isolated neutral Rb–Mo atom pair, lowest electronic state found, spin-unrestricted / scalar-relativistic Hartree-Fock (remark: unlike r2SCAN's) / net unpaired electron count at an internuclear distance of 1 Å: 1 / net unpaired electron count at an internuclear distance of 1.5 Å: 5 / net unpaired electron count at an internuclear distance of 1.6 Å: 5 / net unpaired electron count at an internuclear distance of 1.8 Å: 5
an isolated pair of neutral He and Zn atoms, lowest electronic state found, spin-unrestricted / scalar-relativistic r²SCAN / net unpaired electron count at an internuclear distance of 0.6 Å: 0.00 / net unpaired electron count at an internuclear distance of 0.7 Å: 0.00 / net unpaired electron count at an internuclear distance of 0.8 Å: 0.00 / net unpaired electron count at an internuclear distance of 0.9 Å: 0.00 / net unpaired electron count at an internuclear distance of 1 Å: 0.00 / net unpaired electron count at an internuclear distance of 1.1 Å: 0.00
isolated neutral Ge–Br atom pair, lowest electronic state found, spin-unrestricted / scalar-relativistic r²SCAN / net unpaired electron count at an internuclear distance of 2 Å: 1
isolated neutral N–Si atom pair, lowest electronic state found, spin-unrestricted / scalar-relativistic r²SCAN / net unpaired electron count at an internuclear distance of 0.9 Å: 1 / net unpaired electron count at an internuclear distance of 1 Å: 1 / net unpaired electron count at an internuclear distance of 1.1 Å: 1 / net unpaired electron count at an internuclear distance of 1.2 Å: 1 / net unpaired electron count at an internuclear distance of 1.3 Å: 1 / net unpaired electron count at an internuclear distance of 1.4 Å: 1
isolated neutral S–Te atom pair, lowest electronic state found, spin-unrestricted / scalar-relativistic r²SCAN (remark: the basis may hold a barely bound electron too tightly) / net unpaired electron count at an internuclear distance of 0.4 Å: 0.00
isolated neutral Be–Xe atom pair, lowest electronic state found, spin-unrestricted / scalar-relativistic r²SCAN / net unpaired electron count at an internuclear distance of 0.9 Å: 2 / net unpaired electron count at an internuclear distance of 1 Å: 2 / net unpaired electron count at an internuclear distance of 1.1 Å: 2 / net unpaired electron count at an internuclear distance of 1.2 Å: 0.00 / net unpaired electron count at an internuclear distance of 1.3 Å: 0.00 / net unpaired electron count at an internuclear distance of 1.4 Å: 0.00
an isolated pair of neutral Ti and Os atoms, lowest electronic state found, spin-unrestricted / scalar-relativistic PBE0 (remark: unlike r2SCAN's) / net unpaired electron count at an internuclear distance of 0.3 Å: 2 / net unpaired electron count at an internuclear distance of 0.35 Å: 2
an isolated pair of neutral Ga and Nb atoms, lowest electronic state found, spin-unrestricted / scalar-relativistic Hartree-Fock (remark: unlike r2SCAN's) / net unpaired electron count at an internuclear distance of 0.3 Å: 2 / net unpaired electron count at an internuclear distance of 0.35 Å: 2 / net unpaired electron count at an internuclear distance of 1.6 Å: 6 / net unpaired electron count at an internuclear distance of 1.8 Å: 6
an isolated pair of neutral H and Co atoms, lowest electronic state found, spin-unrestricted / scalar-relativistic r²SCAN / net unpaired electron count at an internuclear distance of 0.25 Å: 2 / net unpaired electron count at an internuclear distance of 0.3 Å: 2 / net unpaired electron count at an internuclear distance of 0.35 Å: 2 / net unpaired electron count at an internuclear distance of 0.4 Å: 2 / net unpaired electron count at an internuclear distance of 0.45 Å: 2 / net unpaired electron count at an internuclear distance of 0.5 Å: 2
isolated neutral Mo–Ag atom pair, lowest electronic state found, spin-unrestricted / scalar-relativistic r²SCAN / net unpaired electron count at an internuclear distance of 0.7 Å: 3 / net unpaired electron count at an internuclear distance of 0.8 Å: 5 / net unpaired electron count at an internuclear distance of 0.9 Å: 3 / net unpaired electron count at an internuclear distance of 1 Å: 3 / net unpaired electron count at an internuclear distance of 1.1 Å: 3 / net unpaired electron count at an internuclear distance of 1.2 Å: 3
isolated neutral C–Re atom pair, lowest electronic state found, spin-unrestricted / scalar-relativistic r²SCAN / net unpaired electron count at an internuclear distance of 0.2 Å: 1 / net unpaired electron count at an internuclear distance of 0.25 Å: 1 / net unpaired electron count at an internuclear distance of 0.3 Å: 1 / net unpaired electron count at an internuclear distance of 0.35 Å: 1 / net unpaired electron count at an internuclear distance of 0.4 Å: 1 / net unpaired electron count at an internuclear distance of 0.45 Å: 1
isolated neutral Ne–Cs atom pair, lowest electronic state found, spin-unrestricted / scalar-relativistic r²SCAN (remark: the basis may hold a barely bound electron too tightly) / net unpaired electron count at an internuclear distance of 0.35 Å: 1
isolated neutral N–In atom pair, lowest electronic state found, spin-unrestricted / scalar-relativistic r²SCAN / net unpaired electron count at an internuclear distance of 0.45 Å: 0.00 / net unpaired electron count at an internuclear distance of 0.5 Å: 0.00 / net unpaired electron count at an internuclear distance of 0.6 Å: 0.00 / net unpaired electron count at an internuclear distance of 0.7 Å: 0.00 / net unpaired electron count at an internuclear distance of 0.8 Å: 0.00 / net unpaired electron count at an internuclear distance of 0.9 Å: 0.00
isolated neutral S–Pt atom pair, lowest electronic state found, spin-unrestricted / scalar-relativistic r²SCAN / net unpaired electron count at an internuclear distance of 0.3 Å: 0.00 / net unpaired electron count at an internuclear distance of 0.35 Å: 0.00 / net unpaired electron count at an internuclear distance of 0.4 Å: 0.00 / net unpaired electron count at an internuclear distance of 0.45 Å: 0.00 / net unpaired electron count at an internuclear distance of 0.5 Å: 0.00 / net unpaired electron count at an internuclear distance of 0.6 Å: 0.00
isolated neutral Ti–Pt atom pair, lowest electronic state found, spin-unrestricted / scalar-relativistic r²SCAN / net unpaired electron count at an internuclear distance of 0.7 Å: 2 / net unpaired electron count at an internuclear distance of 0.8 Å: 2 / net unpaired electron count at an internuclear distance of 0.9 Å: 2 / net unpaired electron count at an internuclear distance of 1 Å: 2 / net unpaired electron count at an internuclear distance of 1.1 Å: 2 / net unpaired electron count at an internuclear distance of 1.2 Å: 2
isolated neutral H–Sr atom pair, lowest electronic state found, spin-unrestricted / scalar-relativistic r²SCAN / net unpaired electron count at an internuclear distance of 0.8 Å: 1 / net unpaired electron count at an internuclear distance of 0.9 Å: 1 / net unpaired electron count at an internuclear distance of 1 Å: 1 / net unpaired electron count at an internuclear distance of 1.1 Å: 1 / net unpaired electron count at an internuclear distance of 1.2 Å: 1 / net unpaired electron count at an internuclear distance of 1.3 Å: 1